First-principles data

Sr<sub>4</sub>CaCdN<sub>2</sub>Bi<sub>2</sub> in #123 by PBEsol => formation energy -0.84 eV/atom
Ga<sub>2</sub>AgPt<sub>2</sub> in #127 by PET-MAD-S 1.6 (machine-learned potential) => lowest optical phonon at the zone centre (negative if imaginary) -28.84 cm⁻¹
hcp Ba, neutral Ba vacancy (Vac<sub>Ba</sub>), 36-atom cell, μ<sub>i</sub> = μ<sub>i</sub>(pure element) by PBEsol => formation energy 1.17 eV
VTiZrN<sub>4</sub> in #36 by r2SCAN+D3(BJ) => volume 9.9 Å³/atom
α-V<sub>2</sub>Zn<sub>3</sub>O<sub>8</sub>, Br incorporated on the O sublattice (Br<sub>O</sub>) (4-fold site), 1 out of 16 by HISS => calculated gap between filled and empty levels 3.992 eV, net spin moment of the cell 1 μB, largest spin moment on one atom 0.776 μB
AlIr<sub>2</sub>Ta<sub>2</sub>Sb in #122 by LDA (remark: doubtful: it includes the strain energy of another functional's geometry) => formation energy -0.58 eV/atom
Bi<sub>3</sub>GaAg<sub>3</sub>S<sub>8</sub> in #166, neutral Bi vacancy defect (Vac<sub>Bi</sub>), 30-site supercell by r²SCAN => mean outward shift of the defect site's first shell of neighbours 0.018 Å, largest shift of a host atom 0.160 Å
Zr8N3O2 in C2/m, Hf substituting for Zr (next to 2 N and 2 O), 1 in 16 by HSE06 => substitution energy 0.19 eV
ScAgZn2 in Fm-3m, (110) surface, 4.5 Å film by HSE06 => density of states within about 0.2 eV of the Fermi level 0.448 states/eV per atom
Cs2Tl3Cl5 in C2/m, (100) surface, 6.7 Å film by HSE06 => calculated band gap 4.18 eV
ZnCdO<sub>2</sub>(010) slab in #33, 3.4 Å thick by LDA => calculated smallest direct gap 2.083 eV
La5Pd5Zn2 in C2/m, neutral La vacancy (10-fold site), 36-atom cell by r²SCAN => density of states within about 0.4 eV of the Fermi level 0.666 states/eV per atom
TiWHf<sub>2</sub>O<sub>8</sub> in #5 by HSE06 => largest spin moment on one atom 0.683 μB
NbPd2, (010) film, about 10 Å thick, with Pt for the outermost Pd by HSE06 => work function 4.57 eV
Zn<sub>4</sub>As<sub>2</sub>Se in #63, Ge incorporated on the As sublattice (Ge<sub>As</sub>) (6-fold site), 1 out of 8 by r²SCAN => lattice constant a 6.636 Å, lattice constant b 11.24 Å, lattice constant c 7.937 Å, mean distance from the doped site to its 6 nearest neighbours 2.484 Å, change in volume per atom -0.180 %
MoTaCN in #164, P incorporated on the C sublattice (P<sub>C</sub>), 1 out of 8 by MS2 (remark: doubtful: it includes the strain energy of another functional's geometry) => substitution energy 0.31 eV
Mo<sub>2</sub>S<sub>3</sub>Se in #26, 2D form, 3 ML by r2SCAN+D3(BJ)-ATM (remark: doubtful) => ionization potential 5.92 eV
Y2PTe in P63/mmc, (11-20) surface, 6.1 Å film by PET-OMat-S (machine-learned potential) => surface energy 1.12 J/m2
AlAu(001) slab in #129, 21.0 Å thick by WC => density of states within about 0.2 eV of the Fermi level 0.256 states/eV per atom
PtPdNi2 in R3m, (11-20) surface, 6.7 Å film by PBEsol => surface energy 2.18 J/m2
AlGa<sub>6</sub>As<sub>4</sub>Sb<sub>3</sub> in #1, neutral Ga-on-As antisite (Ga<sub>As</sub>) (site 3 of 4), 28-atom cell, μ<sub>i</sub> = μ<sub>i</sub>(pure element) by PBEsol (remark: doubtful) => formation energy 1.54 eV
AuCuLaGe<sub>2</sub> in #119, neutral Au-on-La antisite (Au<sub>La</sub>), 25-atom cell, μ<sub>i</sub> = μ<sub>i</sub>(pure element) by r²SCAN => formation energy 4.70 eV
InPd<sub>2</sub>Hf, (110)-cut slab, thickness ~10 Å, Mg replacing the outermost In atoms by r²SCAN => calculated band gap 0.00 eV
AlLa<sub>2</sub>Ge<sub>2</sub> in #127, neutral H interstitial (H<sub>i</sub>), 30-atom cell, μ<sub>i</sub> = μ<sub>i</sub>(pure element) by SevenNet-0 (machine-learned potential) => formation energy -0.51 eV